First-principles data

ε-InNi was studied in DFT-r2SCAN, where its resistivity ρ at 300 K equals 8.2 μΩ cm.
Within DFT-PBEsol, Ga2AuAgBa (Imm2, No. 44) is found to have a resistivity ρ at 300 K of 34.2 μΩ cm.
Cu2Nb (P6/mmm, No. 191) was studied in DFT-r2SCAN, where its resistivity ρ at 300 K equals 10.4 μΩ cm.
Ni2Sc2Si (Immm, No. 71) was studied in DFT-r2SCAN, where its resistivity ρ at 300 K equals 30.1 μΩ cm.
Within DFT-r2SCAN, H-phase AlTi2N is found to have a resistivity ρ at 300 K of 18.1 μΩ cm. When AlTi2N (P63/mmc) is measured, the resistivity is 25 μΩ cm (ceramic).
Cu2NiSc3 (P4/mmm, No. 123) was studied in DFT-PBEsol, where its resistivity ρ at 300 K equals 20.6 μΩ cm.
Within DFT-r2SCAN, RuIrW2 (Cmmm, No. 65) is found to have a resistivity ρ at 300 K of 12.0 μΩ cm.
Within DFT-r2SCAN, Mo (-1.6% isotropic strain within the (110) plane) is found to have a resistivity ρ at 300 K of 5.1 μΩ cm. Experiment gives unstrained Mo (bcc, Im-3m) a resistivity of 5.2 μΩ cm (273 K).
AlTaZrC (P63mc, No. 186) (using the TiTaAlC cell parameters) was studied in DFT-PBEsol, where its resistivity ρ at 300 K equals 12.4 μΩ cm.
Within DFT-PBEsol, TiSi2 (Cmcm, No. 63) (using the ZrSi2 cell parameters) is found to have a resistivity ρ at 300 K of 29.0 μΩ cm. Experiment gives unstrained TiSi2 (C49, Cmcm) a resistivity of 60 μΩ cm.
CuRuSrSi2 (I-4m2, No. 119) was studied in DFT-r2SCAN, where its resistivity ρ at 300 K equals 43.8 μΩ cm.
Within DFT-r2SCAN, WTaN (P4/nmm, No. 129) is found to have a resistivity ρ at 300 K of 13.7 μΩ cm.
Rh3BaB2 (P6/mmm, No. 191) was studied in DFT-PBEsol, where its resistivity ρ at 300 K equals 18.2 μΩ cm.
Within DFT-r2SCAN, W2VZr (P4/mmm, No. 123) is found to have a resistivity ρ at 300 K of 27.7 μΩ cm.
Al2Pt2La (P4/mmm, No. 123) (using the LaPt2Zn2 cell parameters) was studied in DFT-PBEsol, where its resistivity ρ at 300 K equals 21.2 μΩ cm.
Within DFT-PBEsol, Al2Ag2La (I4/mmm, No. 139) is found to have a resistivity ρ at 300 K of 21.2 μΩ cm.